Simulation summary

At the LAK level, the point defect B(Ge) in rutile germanium oxide [P42/mnm] (sublattice concentration 1/8) shows a net spin moment of the cell of 0.969 μB and a largest spin moment on one atom of 0.233 μB.
At the GGA-PBEsol level, the point defect O(Cl) in Ba2PCl [R-3m] (x_O = 14.3%) shows a net spin moment of the cell of 1 μB and a largest spin moment on one atom of 0.057 μB.